Computed values

Task: estimate the rev-vdW-DF2 result for a bilayer of BiTeI (I-Bi-Te from the bottom) on BiTeI (Te-Bi-I from the bottom) sliding from AbC AbC to AbC BcA stacking (sites lettered from the bottom, anions in capitals) (remark: not checked against measurements; sensitive to the choice of valence shells).
Answer: interlayer binding energy for AbC AbC stacking 13.72 meV/Å², barrier to interlayer sliding from the AbC AbC stacking order 19.66 meV per unit cell, ΔE_b/A for sliding out of AbC AbC stacking 1.197 meV/Å², sliding barrier starting from the AbC BcA stacking configuration 15.86 meV per unit cell and maximum lateral shear stress between the layers, starting from AbC AbC stacking 235 MPa

Task: estimate the r²SCAN on HSE06 geometries result for the complex formed by zirconium-site germanium and zirconium-site germanium in monoclinic zirconium dioxide (P2_1/c, no. 14) (charge -1, spin 1/2, about C1 symmetry, nucleus: Zr with 7 O at 2.05 to 2.27 Å, 3.64 Å from the atom with the most spin) (remark: this charge is never the stable one; the isotropic part is numerically unsure by about 3 MHz; the isotropic part lacks core polarization; in a test radical the isotropic part was over 25% off the all-electron value).
Answer: a_iso(⁹¹Zr) -5.42 MHz

Q: What does HSE06 give for a Ge vacancy near the GeO2/Ge(001) interface (Δz = 3.5 Å into Ge from interface 1, site with coordination 4 (all Ge)) (remark: one site in one model; a nearby site is lower; a lower state of another sort isn't counted; not converged with the cell's size; this method missed its lab check)?
A: The vertical charge transition level above the Ge VBM (charge -1 → -2) is 0.61 eV, the reorganization energy in the final charge state, q = -1 → -2 is 0.38 eV, the vertical charge transition level above the Ge VBM (charge -2 → -1) is 0.03 eV, the reorganization energy in the final charge state, q = -2 → -1 is 0.20 eV and the configuration coordinate displacement ΔQ for the -1/-2 transition is 3.9 amu^½ Å.

Q: What does HSE06+D3(BJ) give for an O vacancy near the interface of amorphous HfO2 on one-layer WSe2 (3.2 Å deep in amorphous HfO2 from interface 1, site coordinated to 3 Hf, E_F = 0 measured from the VBM of 1L WSe2, molecular O2 reference) (remark: one site in one model; a nearby site is lower; a lower state of another sort isn't counted; the defect moves or rebonds away from this site; a lower structure may be missing; not checked against measurements)?
A: The E_f (q = +2) is 2.94 eV.

Q: What does r²SCAN+rVV10 give for Si2H6 on the clean wurtzite ZnO(10-10) surface (0.75 intact molecules per nm²) (remark: at best metastable, as a reacted form is lower in r2SCAN+rVV10)?
A: The shortest bond from adsorbate H to surface Zn is 1.98 angstrom, the maximum change in Si–H bond length upon adsorption is 0.033 angstrom and the maximum change in Si–Si bond length upon adsorption is 0.001 angstrom.

Task: estimate the LAK on r²SCAN geometries result for an O atom (bonded to 1 Ga and 2 Zn; 3.56 Å from the defect) at interstitial H (charge -1; as a hydroxyl; nearest metals Ga at 2.4 Å, Zn at 2.4 Å, Zn at 2.5 Å, Zn at 2.6 Å and Zn at 2.7 Å) in amorphous Ga-Zn mixed oxide with a molar Ga-to-Zn ratio of 1:2 (remark: such values missed their lab check; a learned potential made the glass; metals trap two of the electrons, and in HSE06 such forms are almost never as stable as charge +1).
Answer: ¹⁷O quadrupole coupling C_Q (eQV_zz/h) 5.26 MHz

Q: What does PBEsol on HSE06 geometries give for Y on Al's site next to a vacancy of O in α-Al2O3 (R-3c) (charge -1, spin 1/2, about C1 symmetry)?
A: The total spin population on the Al atoms is 0.38 electrons, the total spin population on the O atoms is 0.27 electrons and the total spin population on the Y atoms is 0.35 electrons.

Task: estimate the rev-vdW-DF2 result for diffusion of the Cu vacancy along the coincidence interface of Al-terminated θ-CuAl2(001) with two sheets of graphene (3:20 interface supercell, layers twisted by 15°, graphene lattice strained 3.5% and -0.4%) (remark: the same calculation in r2SCAN missed its lab check; an idealized interface).
Answer: E_seg relative to the same defect in bulk CuAl2 (negative = bound) 0.13 eV

Task: estimate the ωB97M-V/C-PCM//B3LYP-D4 result for the Si–Ge bond-breaking reaction in the etching of SiGe by aqueous HF2⁻ with NH4⁺, modeled by the Si(GeH3)3-GeH3 cluster (direct mechanism with no adduct intermediate, 3 additional explicit waters, preformed etchant complex at 1 mol/L) (remark: this method missed its lab check; the change with temperature is unreliable; ωB97M-V's barriers for Ge and SiGe are far above those from measured etch rates).
Answer: log10 k (Eyring, per bond, k in s⁻¹, 80 °C, 1 M preassociated etchant) -6.8

Q: What does RPBE//r²SCAN+rVV10 give for the etch reaction PdCl2(s) + NMe3(g) → PdCl2(NMe3)(g) of bulk PdCl2 (Pnnm) (remark: only r2SCAN+rVV10 has a lab check's verdict)?
A: The ΔE_rxn per atom removed (overall reaction) is 0.30 eV.

Q: What does r²SCAN+rVV10 give for the reaction GaCl3(TMEDA)* + 3 H* (on O) → Ga vacancy holding 3 H + GaCl3(TMEDA)(g) (TMEDA = tetramethylethylenediamine) at a top Ga atom (originally bonded to 3 O) on bare β-Ga2O3(010) (1.37 nm² cell) (remark: not checked against measurements; a state may be metastable; the surface is metastable, as it has a lower form)?
A: The desorption energy (E_des) of the etch product is 3.75 eV.

Task: estimate the rev-vdW-DF2//r²SCAN+rVV10 result for the reaction Si(OCH3)* + CH3OH(g) → Si(OCH3)2* + H* (on O) at a top Si atom (originally bonded to 4 O) on amorphous SiO2 containing 1.4 free OH per nm² (surface unit cell of 1.45 nm²) (remark: not checked against measurements; a state may be metastable; another Si also takes a fifth neighbour, which the equation doesn't show; one patch of a glass that a learned potential made; the site is in a strained three-membered ring; the surface is metastable, as it has a lower form).
Answer: ligand uptake energy (negative = exothermic) -0.96 eV

Task: estimate the PBEsol on HSE06 geometries result for C on B's site next to a vacancy of B in h-BN (P63/mmc) (at the measured lattice, charge -1, spin 1/2, about Cs symmetry, nucleus: N with 2 B at 1.39 Å, with the most spin).
Answer: ¹⁴N isotropic hyperfine coupling constant 91.5 MHz, ¹⁴N dipolar HFCC A_dip (A∥ = A_iso + 2A_dip) 21.1 MHz, quadrupolar coupling constant C_Q for nitrogen-14 -0.87 MHz and N↑ − N↓ in the atom's Voronoi cell 0.436 electrons

Q: What does r²SCAN+rVV10 give for a C atom (in C4F3; bonded to F and C, and to N of the surface) of reacted hexafluorobutadiene (split into 3 × F (on Al) and C4F3 (on Al and N)) on bare (10-10) face of AlN (adsorbate coverage of 1.08 per nm²) (remark: other products may be lower)?
A: The d(C–F) is 1.30 angstrom, the carbon–carbon bond length is 1.54 angstrom, the length of the C-N bond to the substrate is 1.27 angstrom and the vertical position with respect to the top non-H surface atom prior to adsorption is 1.2 angstrom.

Task: estimate the PBEsol result for the band of the bend of OH bonded to two Hf (the 3rd highest in wavenumber of 5 such; one mode per cell) at the reacting site before the step O-HfCl3* + H2O → O-HfCl2(OH)* + HCl (earlier: HfCl4 binds at O-H and loses Cl as HCl) on a-HfO2 (6.7 OH/nm²) (1.2 nm² supercell) (remark: not checked against measurements; one small patch, and a learned potential made the glass; rough, from few k-points).
Answer: IR intensity per cell summed over both in-plane directions 21 km/mol

Task: estimate the r2SCAN result for gallium-site gold in cubic gallium arsenide (lowest-energy configuration for each charge state).
Answer: ε(1-/2-) − E_v 0.60 eV, pressure coefficient of the (-1/-2) charge transition level with respect to the valence band edge 12 meV/GPa and rate of change with pressure of E_C − E_T for the (-1/-2) level 99 meV/GPa

Task: estimate the HSE06 on r²SCAN geometries result for cleavage along the (110) plane of tin dioxide (P4_2/mnm, no. 136) (structure type: rutile, bulk interlayer distance at the cut: 0.75 Å, termination: O on each side) (remark: not checked against measurements).
Answer: work of cleavage into two relaxed (1×1) surfaces 2.48 J/m^2

Q: What does HSE06 on r²SCAN geometries give for an O atom (bonded to 1 In, 2 Ga and 1 Zn at 1.88 to 2.21 Å) in amorphous In-Ga-Zn oxide (In:Ga:Zn = 1:2:1) (defect-free, quenched sample 6) (remark: such values missed their lab check; a learned potential made the glass; the sign means little, as η is near 1)?
A: The ¹⁷O quadrupole coupling C_Q (eQV_zz/h) is -2.52 MHz.

Task: estimate the HSE06 on r²SCAN geometries result for a Zn atom (bonded to 4 O at 1.90 to 1.99 Å) in a-In–Ga–Zn–O with cation ratio In:Ga:Zn = 5:1:3 (quenched, defect-free, sample ID 6) (remark: such values missed their lab check; a learned potential made the glass).
Answer: nuclear quadrupole coupling constant C_Q of ⁶⁷Zn -16.6 MHz

Q: What does transition-state theory with Eckart tunneling on ωB97M-V//ωB97X-D3(BJ) give for the gas-phase protolysis BBr(OH)2 + H2O → B(OH)3 + HBr (remark: this method missed its lab check on rates)?
A: The log10(k_∞/k_coll) at 100 °C is -8.7, the log10(k_∞/k_coll) at 200 °C is -7.7, the log10(k_∞/k_coll) at 300 °C is -7.0 and the log10(k_∞/k_coll) at 400 °C is -6.6.

Q: What does r2SCAN give for the bound Cl–vacancy pair, with the vacancy on the W site, in tungsten disilicide (I4/mmm, no. 139) (chlorine with 5 Si in its first coordination shell)?
A: The Bader charge on Cl is -1.04 e and the volume of the Cl atom's Bader basin is 15.9 Å^3.

Q: What does CCSD(T)//ωB97X-D3(BJ) give for gaseous HfCl3(NCO) (name: trichloro(isocyanato)hafnium) (remark: not checked against measurements)?
A: The first vertical ionization energy is 11.55 eV, the IP_ad is 11.12 eV, the VEA is 0.47 eV, the adiabatic EA is 1.19 eV and the anion VDE is 2.35 eV.

Q: What does ωB97X-D3(BJ) give for the product complex (PC) for the ligand exchange TaH2Cl3(g) + AlH3(g) → TaH3Cl2(g) + AlH2Cl(g) (spin multiplicity 1)?
A: The r_Al–Cl (bond formed during the reaction) is 2.10 angstrom and the MBO of the Al–Cl bond that forms in the reaction is 1.15.

Task: estimate the r2SCAN result for F at an interstitial site in amorphous Ga-Zn oxide (Ga:Zn = 5:1 at. ratio) (mean over sites, Fermi level at the conduction band minimum, against ½F2) (remark: a learned potential made the glass; not checked against measurements).
Answer: E_f (q = -1) -3.61 eV

Task: estimate the optB88-vdW//rev-vdW-DF2 result for the reaction SiH3Cl* → SiH2Cl* + H* on Ru/Si-terminated CsCl-type RuSi(110) precovered with 13.4 O per nm² (0.97 nm² surface supercell) (remark: the same calculation in rev-vdW-DF2 missed its lab check on clean surfaces' barriers; the layer has a lower arrangement that the search missed; the surface itself rearranges; counts from the reactant's rearranged layer; may include a further rebuilding of the surface).
Answer: transition-state energy relative to the gas-phase reactant 1.23 eV

Q: What does HSE06 give for the complex formed by indium-site tungsten and an oxygen interstitial in IGZO (P2/m, no. 10) (cations ordered, In site, first shell of 6 O with mean distance 2.19 Å, m_tot = 0 μB at q = +3 and 1 μB at q = +2, metastable (not lowest-energy) state at q = +3) (remark: one charge is never the lowest (negative U))?
A: The configuration coordinate displacement ΔQ for the +3/+2 transition is 5.75 amu^½ Å and the maximum ionic displacement between the +3 and +2 charge states is 0.53 angstrom.

Q: What does harmonic transition-state theory on optB88-vdW//rev-vdW-DF2 give for the reaction MoH2Cp2* → MoH2(cyclo[CCHCHCHCH])(Cp)* + H* on Si-terminated tetragonal MoSi2(112) precovered with 7.3 H per nm² (1.65 nm² surface supercell) (remark: the same calculation in rev-vdW-DF2 missed its lab check on clean surfaces' barriers; may be too fast, as any rise to the separated fragments isn't counted)?
A: The log10 of the reactive sticking coefficient at 300 °C, neglecting site blocking by the layer is -3.4.

Task: estimate the r2SCAN result for ZrO2:(Sr,Ta) in the polar Pca2₁ phase, on 6.25% and 12.5% of cation sites respectively (zero pressure, one Zr26Ta4Sr2O64 SQS) (remark: not checked against measurements).
Answer: lattice parameter a 5.303 angstrom, cell length b 5.081 angstrom and c lattice parameter 5.134 angstrom

Q: What does r²SCAN+rVV10 give for the reaction Si-H + H2S → Si-SH + H2 of one molecule with one Si-H bond in hydrogenated amorphous SiC with 42 atomic percent hydrogen (simulated as Si40C44H60) (for one reaction site picked to give a low-energy transition state, where H bonded to 1 Si is displaced from Si bonded to 1 H and 3 C, breaking a 1.5 Å bond) (remark: this method missed its lab check on reaction energies; the glass is a bond-switching model)?
A: The ΔE_rxn (vs. free molecule + empty glass, by-product removed to the gas phase, negative = favourable) is -0.48 eV.

Q: What does LDA on r²SCAN+rVV10 geometries give for a free-standing (001) film of 6 cation layers cut from monoclinic (P21/c) HfO2 (2×1 cell, bare, doped with 1 Be for Hf and 1 O vacancy per 53 Å² cell, dopants in the second cation layer) (remark: not checked against measurements)?
A: The dopant solution energy per Be atom, wurtzite BeO consumed and monoclinic HfO2 released is 1.924 eV per Be and the vacuum-level step change ΔΔE_vac (doped minus undoped, dopant side minus opposite side) is 0.43 eV.

Task: estimate the HSE06 on r²SCAN geometries result for an O atom (bonded to 3 In and 1 Zn; 3.24 Å from the defect) at an O vacancy holding two H (charge +2; as one H on metal and a hydroxyl; the missing O was bonded to 4 In; nearest metals In at 2.1 Å, In at 2.3 Å, In at 2.3 Å, In at 2.7 Å and Zn at 3.7 Å) in amorphous In-Zn oxide (In:Zn = 2:1) (remark: such values missed their lab check; a learned potential made the glass).
Answer: ¹⁷O quadrupole coupling C_Q (eQV_zz/h) -2.14 MHz

Task: estimate the HSE06 result for indium-site carbon in ordered In0.25Al0.75P (P-43m, no. 215) (atomically ordered alloy) (remark: this method missed its lab check).
Answer: maximum stable charge state 1 e and lowest stable charge state q -1 e